{"compound": "Tc + Os system (two neutral atoms in free space)", "system": "energetically lowest electronic state obtained", "method": "scalar-relativistic r2SCAN", "HOMO energy at 1.4 Å [eV]": -3.85, "HOMO energy at 1.5 Å [eV]": -3.91, "HOMO energy at 1.6 Å [eV]": -3.99, "HOMO energy at 1.8 Å [eV]": -4.19, "HOMO energy at 2 Å [eV]": -4.36}
{"compound": "a-SiO₂ between two W(110) contacts (1.8 extra O/nm²)", "system": "O atom (bonded to 1 Si at 1.65 Å and 3 W at 2.17 to 2.25 Å; 1.4 Å outside the electrode's outer plane) in a stack", "method": "r2SCAN ΔSCF", "remark": "atoms' shifts narrowly missed their lab check; one small model of the interface; the stack has a lower, rebuilt form; the oxide's binding energies are probably too high", "O 1s core-level binding energy referenced to E_F and calibrated against one experimental peak [eV]": 532.32}
{"compound": "organosilicate glass (SiCOH) with 25% of its bridges as Si-CH₂-Si (Si₃₂C₁₆O₄₈H₃₂ model)", "system": "one Ne atom, transition state at the bottleneck of one simulation cell, in a ring of 9 Si, 3 C and 6 O atoms, centered 1 Å from the nearest atom of the unperturbed glass, shortest contact Ne–H 2.08 Å", "method": "r2SCAN+rVV10", "remark": "the glass is a bond-switching model", "ω_harm of the guest (highest mode, fixed host) [cm^-1]": 200, "2nd highest harmonic eigenfrequency of the guest with the glass immobilised [cm^-1]": 150}
{"compound": "gaseous BFBr⁺", "system": "singlet, cation of: bromofluoroboron", "method": "ωB97X-D3(BJ)", "internuclear separation R(B–F) [Å]": 1.237, "internuclear separation R(B–Br) [Å]": 1.757, "angle Br-B-F [degrees]": 180}
{"compound": "Mg solute atom at the [001] symmetric tilt Σ5 (210) grain boundary in face-centred cubic Rh", "system": "one impurity atom per 0.81 nm²", "method": "GGA-PBEsol", "remark": "only its sign in r2SCAN was checked against measurements", "Rice-Wang ΔW_sep per solute, most favorable free-surface site on either side of the fracture (< 0 embrittling) [eV]": -0.94}
{"compound": "gas-phase DI channel e⁻ + ZnCl(OSiH₃) → 2e⁻ + Zn(OSiH₃)⁺ + Cl", "method": "PBE0-D3(BJ)//ωB97X-D3(BJ)", "remark": "not checked against measurements", "thermochemical threshold at 0 K [eV]": 13.16}
{"compound": "hcp Re", "space_group": "P63/mmc", "system": "r2SCAN structure", "method": "r2SCAN + spin-orbit coupling + Boltzmann transport with a constant relaxation time", "remark": "the same calculation in r2SCAN missed its lab check on Hall coefficients for a constant mean free path; the lattice has imaginary phonons at 295 K in one or more functionals", "ordinary Hall coefficient for B ∥ a and ω_cτ ≪ 1 at 295 K (R_H < 0 for electrons) [×10⁻¹⁰ m³/C]": 2.84, "295 K low-field ordinary Hall coefficient (B along c, electrons negative, holes positive) [×10⁻¹⁰ m³/C]": 2.48, "ordinary Hall coefficient R_0 in the weak-field limit at 295 K, averaged over directions (negative for electron-like carriers) [×10⁻¹⁰ m³/C]": 2.72}
{"compound": "parallel H-MoTe₂ bilayer switching from AbA BcB to AbA CaC stacking by interlayer sliding", "system": "0.5 GPa out-of-plane compression, bottom-to-top site notation, anions capitalized", "method": "optB86b-vdW", "remark": "not checked against measurements; sensitive to the choice of valence shells", "Frenkel-Kontorova shear soliton energy [eV/nm]": 1.008, "Frenkel-Kontorova tensile soliton energy [eV/nm]": 1.615, "tensile domain wall thickness in the FK model [nm]": 4.77}
{"compound": "reaction 3 RhCl(PF3)2(g) + 11/6 Si3H8(g) → Rh3Si4(s) + 6 PF3(g) + 3/2 SiCl2(g) + 22/3 H2(g)", "method": "CCSD(T) with measured sublimation enthalpies and rev-vdW-DF2's formation energy of the solid", "enthalpy change of the reaction at 298 K [eV]": -7.44}
{"compound": "amorphous Al2O3 with 7.2 OH per nm²", "system": "reaction [C8H17S]* + MoO2Cl2 → Cl* + [C8H17S]MoO2Cl at a full inhibitor layer of 1-octanethiol (bound by OctSH + OH* → C8H17S* + H2O; 4.5 per nm²), 1.11 nm² cell", "method": "r2SCAN+rVV10", "remark": "not checked against measurements; one patch of a glass that a learned potential made; the slab has a lower form; the top may be a constrained point on the way into the layer", "TS energy relative to separated reactants [eV]": -0.07}
{"compound": "amorphous InGaZnO4 of low density (5.24 g/cm³)", "system": "O atom (bonded to 1 In and 2 Ga; 3.06 Å from the defect) at an O vacancy holding one H (charge +1; as H on metal; the missing O was bonded to 2 Ga and 1 Zn; nearest metals Ga at 1.8 Å, Ga at 2.1 Å, Zn at 2.7 Å, In at 3.6 Å and In at 3.9 Å)", "method": "r²SCAN", "remark": "not checked against measurements; a learned potential made the glass; without the cell's charged background, about 0.2 eV higher per unit of positive charge; with the core hole its sign may differ", "O 1s binding energy shift in the initial-state approximation, relative to the O mean in the pristine film [eV]": 0.10, "O 1s binding energy shift in the initial-state approximation, relative to the same atom without the defect [eV]": -0.09}
{"compound": "the gas-phase dissociative electron attachment e⁻ + SiCl2(C2H4) → SiCl(C2H4) + Cl⁻", "method": "r2SCAN-D4//ωB97X-D3(BJ)", "remark": "not checked against measurements", "thermochemical threshold at 0 K [eV]": 0.96}
{"compound": "rutile TiO₂", "system": "(110) film strained 25% of the way to the lattice of RhO2, space group Ima2, the ideal rutile cell's axes a ≤ b", "method": "GGA-PBEsol", "remark": "the same calculation in r2SCAN+rVV10 missed its lab check; its symmetry isn't settled; r2SCAN+rVV10 missed a lab check of how strain shifts anatase's soft mode; undoped rutile TiO2 comes out much too soft", "frequency of the a-polarised soft phonon [cm^-1]": 94, "soft phonon frequency for polarization along b [cm^-1]": 94, "soft TO mode frequency for E ∥ c [cm^-1]": 29, "proportion of the ionic dielectric response along a arising from the soft phonon": 0.54, "Δε_soft/ε_ion along b": 0.54, "soft-mode share of the c-axis lattice permittivity": 0.96}
{"compound": "PtSi", "space_group": "Pnma", "system": "(102) surface, outer planes as cut: Pt/Si/Pt/Si at depths of 0.0/0.6/0.7/1.0 Å, axes: 5.7 × 3.6 × 6.0 Å", "method": "optB88-vdW//rev-vdW-DF2", "remark": "not checked against measurements", "electron work function [eV]": 5.01, "experiment": "PtSi (Pnma): work function = 4.97 eV"}
{"compound": "gaseous NO", "system": "name: nitric oxide", "method": "PBE0-D3(BJ)//ωB97X-D3(BJ)", "remark": "not checked against measurements", "vertical ionization potential [eV]": 10.10, "adiabatic ionization potential [eV]": 9.57, "vertical electron detachment energy of the anion [eV]": 0.73}
{"compound": "bare Cu(111)", "system": "reaction HfCp(NMe2)3 → C11H22HfN3* + H* (by C-H scission; HfCp(NMe2)3 = (cyclopentadienyl)tris(dimethylamido)hafnium) at a full inhibitor layer of HCOOH (bound by HCOOH → CHO2* + ½ H2; 6.7 per nm²), 1.48 nm² cell, gas at 10 Pa", "method": "transition-state theory on optB88-vdW//r2SCAN+rVV10", "remark": "not checked against measurements; an unconfirmed saddle; assumes that the H is carried off; the inhibitors move aside, over an unknown barrier; with estimated vibrations", "log10 of the site-normalised net rate (s⁻¹) at 150 °C, parallel reactions not considered": 3.5, "log10 of the site-normalised net rate (s⁻¹) at 250 °C, parallel reactions not considered": 2.5, "log10 of the site-normalised net rate (s⁻¹) at 350 °C, parallel reactions not considered": 1.7}
{"compound": "O3≡Si• dangling bond near the SiO₂/Si₀.₇₅Ge₀.₂₅(110) interface, with the Si₀.₇₅Ge₀.₂₅ pseudomorphically strained to Si", "system": "4.3 Å into the amorphous SiO2 from interface 2, Fermi level at the VBM of Si0.75Ge0.25, against H2 molecules", "method": "HISS", "remark": "one site in one model; not checked against measurements", "E_f from the H-passivated site, q = +1 [eV]": 1.27, "E_f from the H-passivated site, q = 0 [eV]": 2.06, "E_f from the H-passivated site, q = -1 [eV]": 4.16}
{"compound": "a-InGaZnO (In:Ga:Zn = 3:1:2)", "system": "O atom (bonded to 1 In and 3 Zn; 3.30 Å from the defect) at an O vacancy holding one H (charge -1; as H on metal; the missing O was bonded to 3 In; nearest metals In at 1.5 Å, In at 2.2 Å, Ga at 2.5 Å, In at 2.7 Å and In at 3.5 Å)", "method": "r²SCAN", "remark": "such values missed their lab check; a learned potential made the glass; it may ionize in a larger cell; metals trap two of the electrons, and in HSE06 such forms are almost never as stable as charge +1; includes a lasting rearrangement of the glass", "¹⁷O quadrupolar coupling constant C_Q [MHz]": 2.15, "η (EFG)": 0.36}
{"compound": "tetragonal (P42/nmc) HfO2 with Nd on 12.5% of the cation sites and compensating vacancies on 3.12% of the O sites", "system": "stress-free, one quasi-random Hf28Nd4O62 cell", "method": "r2SCAN+rVV10", "remark": "the tetragonal cell is distorted, and is tetragonal only on average", "density (ρ) [g/cm³]": 10.071}
{"compound": "NiSi(010) surface step CHCHCHCHC(ad) → CCHCHCHC(ad) + H(ad) (Ni/Si-terminated, cell edges b < a < c)", "method": "harmonic transition-state theory on RPBE//rev-vdW-DF2", "remark": "the surface itself rearranges", "log10(k_1/s⁻¹), forward step, T = 200 °C": 2.2, "log10(k_1/s⁻¹), forward step, T = 300 °C": 4.3, "log10(k_1/s⁻¹), forward step, T = 400 °C": 5.7, "lg(k_rev/s⁻¹) at 300 °C, site-normalised, unit coverages": 10.6}
{"compound": "pristine W(110) surface", "system": "reaction W(CO)6 → W(CO)5* + CO* (dissociative adsorption), A = 1.13 nm² per surface cell", "method": "r2SCAN+rVV10", "remark": "not checked against measurements", "E(product) − E(separated reactants) [eV]": -5.96}
{"compound": "aqueous HF + HCl etch step that breaks the Si-O bond of the SiO₂ model cluster Si(OH)₃-OSi(OH)₃", "system": "3 extra explicit H2O, [preassociated etchant] = 1 M, associative mechanism", "method": "LC-ωPBE-D3(BJ)/SMD//B3LYP-D4", "remark": "this method missed its lab check", "activation free energy at 25 °C (largest rise from the reactants or any earlier minimum) [kJ/mol]": 53.5, "log10 of the Eyring rate constant per bond (s⁻¹) at 25 °C and 1 M preassociated etchant": 3.4}
{"compound": "indium gallium oxide (amorphous, 1 In per 1 Ga)", "system": "O atom (bonded to 3 In and 1 Ga at 2.05 to 2.23 Å), quenched sample no. 1, free of defects", "method": "LAK on r2SCAN geometries", "remark": "such values missed their lab check; a learned potential made the glass", "¹⁷O quadrupolar coupling constant C_Q [MHz]": 1.29}
{"compound": "bare monoclinic ZrO2(-111)", "system": "C atom (in C6H18HfN3; bonded to 3 H and N; one of 6 alike) of the adsorbed product of the step Hf(NMe2)4 → Hf(NMe2)3* + NMe2*, coverage 0.75 per nm²", "method": "PBEsol ΔSCF on r2SCAN+rVV10 geometries", "remark": "its lab check passed, but had no case like this; the product may have lower forms", "C 1s XPS peak position on a binding-energy scale zeroed at the adsorbate-free surface's vacuum level and calibrated with one measured line [eV]": 290.79}